{"compound": "an adatom of Ni on the S face on free-standing monolayer WSSe (Janus 2H)", "method": "HSE06", "remark": "such sites, shapes and spins missed their lab check", "height of the Ni atom above the outermost atomic plane (q = 0) [Å]": 0.95, "net atomic charge of Ni from Bader analysis, charge state 0 [e]": 0.28}